Simulation summary

## TlCaSCl, two-dimensional crystal, two monolayers stacked with a 180° twist, thallium above sulfur
LDA results
remark: doubtful
E_vac − E_CBM: 6.22 eV

## SnMgSi2O6, two-dimensional crystal
HSE06+D3 results
remark: doubtful
E_vac − E_CBM: 0.68 eV

## Ga2Mg2S5, two-dimensional crystal, parallel-stacked bilayer, S on top of S
LDA results
E_vac − E_CBM: 4.40 eV

## ZnPbSeTe, two-dimensional crystal, bilayer, 180° twist, Se above a hollow site
LDA results
remark: doubtful
E_vac − E_CBM: 4.88 eV

## CdBr2, two-dimensional crystal
r2SCAN+D3(BJ) results
E_vac − E_CBM: 3.63 eV

## PbAt2, sheet, two layers, turned 180°, At over At
HSE06 results
E_vac − E_CBM: 3.72 eV

## NiO2, two-dimensional crystal, two monolayers stacked with a 180° twist, oxygen above nickel
r2SCAN+D3(BJ) results
E_vac − E_CBM: 7.02 eV

## GaSe, two-dimensional crystal, 2L, θ = 180°, Se aligned over a deeper Se atom
HSE06+D3 results
E_vac − E_CBM: 3.63 eV

## GaInSSe2, two-dimensional crystal
r2SCAN+D3(BJ) results
remark: doubtful
E_vac − E_CBM: 4.02 eV

## NbS2H, two-dimensional crystal, parallel-stacked bilayer, S on top of S
r2SCAN+rVV10 results
E_vac − E_CBM: 4.34 eV

## ZrSeHI, two-dimensional crystal, bilayer, parallel stacking, Se over H
HSEsol results
remark: doubtful
E_vac − E_CBM: 2.41 eV

## Sb2S2Te, two-dimensional crystal
PBEsol results
E_vac − E_CBM: 4.73 eV

## Sc2Se3, two-dimensional crystal
r2SCAN+D3(BJ) results
E_vac − E_CBM: 4.87 eV

## SnZnO3, two-dimensional crystal, bilayer, parallel stacking, O over Zn
HSE12s results
remark: doubtful
E_vac − E_CBM: 5.69 eV

## GeP, two-dimensional crystal, parallel-stacked bilayer, P on top of P
rVV10 results
E_vac − E_CBM: 4.90 eV

## Po3Bi2, sheet, two layers, turned 180°, Po over Po
r2SCAN+D3(BJ) results
E_vac − E_CBM: 4.38 eV

## SrH2S2, sheet, two layers, turned 180°, H over H
HSE06+D3 results
E_vac − E_CBM: 1.23 eV

## SiS2, two-dimensional crystal, double layer, interlayer rotation 180°, S–S eclipsed across the interface
rVV10 results
E_vac − E_CBM: 5.36 eV

## SnAt2, two-dimensional crystal, parallel-stacked bilayer, At on top of At
MGGAC results
E_vac − E_CBM: 3.55 eV

## VSe2H, two-dimensional crystal, double layer, interlayer rotation 180°, Se–Se eclipsed across the interface
TASK results
E_vac − E_CBM: 4.12 eV

## Po2Bi2S, two-dimensional crystal, parallel-stacked bilayer, Po on top of Po
r2SCAN+D3(BJ) results
E_vac − E_CBM: 4.26 eV

## HfSSe, two-dimensional crystal, bilayer, parallel stacking, Se over Hf
r2SCAN+D3(BJ) results
remark: doubtful
E_vac − E_CBM: 4.97 eV

## GaTeSiAs, two-dimensional crystal, parallel-stacked bilayer, Te on top of Te
HSE06+D3 results
remark: doubtful
E_vac − E_CBM: 4.28 eV

## Te2Se, sheet, two layers, parallel, Te over Te
HSE06+D3 results
remark: doubtful: a label or description may not fit the structure that was computed
E_vac − E_CBM: 5.27 eV